DFT results

## pristine Mo(110), O atom (bonded to C) of intact adsorbed Co(CO)3(NO), surface concentration Γ = 0.89 nm⁻²
PBEsol ΔSCF on r2SCAN+rVV10 geometries results
remark: its lab check passed, but had no case like this; a charge-transfer final state, so the main line may lie higher
E_B(O 1s) (E_F = 0, calibrated to one experimental line): 532.45 eV

## amorphous Al2O3 surface at a coverage of 7.2 F atoms per nm², O atom (bonded to H and O; donating an H bond to F) of intact adsorbed H2O2, surface concentration Γ = 0.90 nm⁻²
r2SCAN ΔSCF on r2SCAN+rVV10 geometries results
remark: its lab check passed, but had no case like this; one small patch, and a learned potential made the glass; the surface is metastable, as it has a lower form; a bond of the surface opens; less sure, as electrons probably drifted into a level that the hole pulls down
BE(O 1s) relative to E_vac of the surface prior to adsorption (single-line experimental calibration): 541.16 eV
ΔBE(O 1s) vs. the substrate peak: 3.44 eV
final-state component of the O 1s CLS (referenced to the substrate line): 1.25 eV

## orthorhombic Hf0.5Zr0.5O2 slab between the (111) surfaces of two TiN electrodes, with a further 5.6 O atoms per square nanometre, O atom (bonded to 3 Ti at 2.18 to 2.19 Å and 2 Zr at 2.27 to 2.36 Å; 2.9 Å from the defect's centre; 1.3 Å outside the electrode's outer plane that the polarization points away from) at H on O's site (1.2 Å outside the electrode's outer plane that the polarization points away from) in a stack
r2SCAN ΔSCF results
remark: atoms' shifts narrowly missed their lab check; one small model of the interface; the oxide has a head-to-head domain wall; the oxide's binding energies are probably too high
O 1s core-electron binding energy (CEBE) from the Fermi level, with one-line calibration to experiment: 531.43 eV

## hydroxyl-covered monoclinic ZrO2(-111) with a bridging OH density of 4.5 × 10¹⁴ cm⁻², surface O atom (bonded to H and 2 Zr; donating an H bond to O; 0.3 Å below the adsorbate-free surface's top heavy atom) beside intact adsorbed SiMe3(OEt), surface concentration Γ = 0.75 nm⁻²
r2SCAN ΔSCF on r2SCAN+rVV10 geometries results
remark: its lab check passed, but had no case like this; a bond of the surface opens
BE(O 1s) relative to E_vac of the surface prior to adsorption (single-line experimental calibration): 535.53 eV
ΔBE(O 1s) vs. the substrate peak: 0.87 eV
O 1s CLS in the initial-state approximation, relative to the substrate peak: 0.05 eV
final-state component of the O 1s CLS (referenced to the substrate line): 0.82 eV

## hydroxylated β-Ga2O3(010), with 5.8 terminal OH and 5.8 bridging OH per nm², surface O atom (bonded to 2 Ga, and to Zr of the adsorbate; 1.6 Å below the adsorbate-free surface's top heavy atom) beside the adsorbed product of the step O-H* + Zr(NMe2)4 → O-Zr(NMe2)3* + HNMe2, coverage 0.73 per nm²
HSE06 ΔSCF on r2SCAN+rVV10 geometries results
remark: its lab check passed, but had no case like this; the product may have lower forms
BE(O 1s) relative to E_vac of the surface prior to adsorption (single-line experimental calibration): 535.03 eV
ΔBE(O 1s) vs. the substrate peak: -0.72 eV

## Si(100)-(2×1) slab with one OH at the same end of every dimer in a row and one H at the opposite end, O atom (in a molecule with no bond to the surface; bonded to H and O; accepting an H bond from O, donating an H bond to O; one of 2 alike) of intact adsorbed H2O2, surface concentration Γ = 0.85 nm⁻²
HSE06 ΔSCF on r2SCAN+rVV10 geometries results
remark: the surface is metastable, as it has a lower form; at best metastable, as a reacted form is lower; less sure, as electrons probably drifted into a level that the hole pulls down; a charge-transfer final state, so the main line may lie higher
BE(O 1s) relative to E_vac of the surface prior to adsorption (single-line experimental calibration): 537.95 eV

## (001)-oriented anatase TiO2 after surface hydroxylation (4.7 × 10¹⁴ terminal OH groups/cm²), surface O atom (bonded to 2 Ti, and to Hf of the adsorbate; 1.4 Å below the adsorbate-free surface's top heavy atom) beside intact adsorbed Hf(OMe)4, surface concentration Γ = 0.78 nm⁻²
r2SCAN ΔSCF on r2SCAN+rVV10 geometries results
remark: its lab check passed, but had no case like this; the real surface's full reconstruction is left out
BE(O 1s) relative to E_vac of the surface prior to adsorption (single-line experimental calibration): 535.49 eV
ΔBE(O 1s) vs. the substrate peak: -0.16 eV
O 1s CLS in the initial-state approximation, relative to the substrate peak: -0.40 eV
final-state component of the O 1s CLS (referenced to the substrate line): 0.24 eV

## F-terminated m-HfO2(-111) (18.3 F nm⁻²), surface O atom (bonded to 2 Hf; 3.5 Å below the adsorbate-free surface's top heavy atom) beside intact adsorbed Si(OEt)4, surface concentration Γ = 0.76 nm⁻²
HSE06 ΔSCF on r2SCAN+rVV10 geometries results
remark: its lab check passed, but had no case like this; the surface is metastable, as it has a lower form; a bond of the surface opens
BE(O 1s) relative to E_vac of the surface prior to adsorption (single-line experimental calibration): 536.94 eV
ΔBE(O 1s) vs. the substrate peak: -1.01 eV

## amorphous SiO2 between Mo(110) electrodes with 1.8 more O per nm², O atom (bonded to 2 Si at 1.62 Å with an angle of 126°; 3.4 Å from the defect's centre; 4.2 Å into the amorphous SiO2 from the electrode's outer plane) at interstitial F (1.7 Å into the amorphous SiO2 from the electrode's outer plane) in a stack
PBEsol ΔSCF on r2SCAN geometries results
remark: atoms' shifts narrowly missed their lab check; one small model of the interface; the stack has a lower, rebuilt form; the oxide's binding energies are probably too high
O 1s core-electron binding energy (CEBE) from the Fermi level, with one-line calibration to experiment: 532.46 eV

## hydroxylated w-ZnO(10-10), 3.0 OH_t + 3.0 OH_b + 3.0 H2O per nm², O atom (in C5HF6O2; bonded to C, and to Zn of the surface) of reacted hexafluoroacetylacetone (enol) (split into C5HF6O2 (on Zn) and H (on O)), surface concentration Γ = 0.75 nm⁻²
r2SCAN ΔSCF on r2SCAN+rVV10 geometries results
remark: its lab check passed, but had no case like this; other products may be lower
BE(O 1s) relative to E_vac of the surface prior to adsorption (single-line experimental calibration): 536.63 eV
ΔBE(O 1s) vs. the substrate peak: 1.68 eV
O 1s CLS in the initial-state approximation, relative to the substrate peak: 0.86 eV
final-state component of the O 1s CLS (referenced to the substrate line): 0.82 eV

## Ru(0001)-(2×2) with 0.25 ML of O in hcp sites, surface O atom (bonded to 2 Ru, and to Si of the adsorbate; 0.6 Å above the adsorbate-free surface's top heavy atom) beside reacted SiH2(NEt2)2 (split into C8H20N2Si (on O and Ru) and 2 × H (on Ru)), surface concentration Γ = 0.57 nm⁻²
PBEsol ΔSCF on r2SCAN+rVV10 geometries results
remark: its lab check passed, but had no case like this; other products may be lower
E_B(O 1s) (E_F = 0, calibrated to one experimental line): 530.03 eV

## Pt(111) with one fcc-bound O atom per four top-layer Pt atoms (2×2 periodicity), surface O atom (bonded to H and Pt; 0.9 Å above the adsorbate-free surface's top heavy atom) beside the adsorbed product of the step Pt(MeCp)Me3 → C9H15Pt* + H* (Pt(MeCp)Me3 dissociates at a C-H bond of the ring's methyl), surface concentration Γ = 0.94 nm⁻²
RPBE ΔSCF on r2SCAN+rVV10 geometries results
remark: its lab check passed, but had no case like this; the program warned about the relaxation's electronic state; the product may have lower forms
E_B(O 1s) (E_F = 0, calibrated to one experimental line): 529.62 eV

## TiN(001)/a-Ta2O5/TiN(001) stack with 5.2 extra O atoms per nm², added O atom (bonded to 2 Ti at 1.81 to 1.82 Å with an angle of 102°; 1.8 Å into the amorphous Ta2O5 from the electrode's outer plane) at interstitial O (1.8 Å into the amorphous Ta2O5 from the electrode's outer plane) in a stack
PBEsol ΔSCF on r2SCAN geometries results
remark: atoms' shifts narrowly missed their lab check; one small model of the interface; includes a wider rearrangement of the stack; atoms move off their sites; the oxide's binding energies are probably too high
O 1s core-electron binding energy (CEBE) from the Fermi level, with one-line calibration to experiment: 529.56 eV

## pristine InP(110), O atom (in CH3O; bonded to C, and to In of the surface) of the adsorbed product of the step MeOH → OMe* + H* (MeOH dissociates at a bond to H), surface concentration Γ = 0.68 nm⁻²
r2SCAN ΔSCF on r2SCAN+rVV10 geometries results
remark: its lab check passed, but had no case like this; the product may have lower forms
BE(O 1s) relative to E_vac of the surface prior to adsorption (single-line experimental calibration): 534.54 eV

## orthorhombic-phase Hf0.5Zr0.5O2 layer contacted on both sides by tungsten (001), O atom (bonded to 2 Zr at 2.17 to 2.28 Å, 1 Hf at 2.21 Å and 1 La at 2.54 Å; bonded to the added La; 4.0 Å into the orthorhombic Hf0.5Zr0.5O2 from the electrode's outer plane that the polarization points towards) at La on Hf's site (2.4 Å into the orthorhombic Hf0.5Zr0.5O2 from the electrode's outer plane that the polarization points towards) in a stack
r2SCAN ΔSCF results
remark: atoms' shifts narrowly missed their lab check; one small model of the interface; the oxide's binding energies are probably too high
O 1s core-electron binding energy (CEBE) from the Fermi level, with one-line calibration to experiment: 530.92 eV

## α-cristobalite SiO2(101) with 4.9 single silanols per nm², O atom (in HIOSb; bonded to H and Sb; accepting an H bond from O, donating an H bond to O) of the adsorbed product of the step O-SbI2* + H2O → O-SbI(OH)* + HI (earlier: SbI3 binds at O-H and loses I as HI), coverage 0.61 per nm²
PBEsol ΔSCF on r2SCAN+rVV10 geometries results
remark: its lab check passed, but had no case like this; the product may have lower forms; less sure, as electrons probably drifted into a level that the hole pulls down
BE(O 1s) relative to E_vac of the surface prior to adsorption (single-line experimental calibration): 537.75 eV
ΔBE(O 1s) vs. the substrate peak: -0.19 eV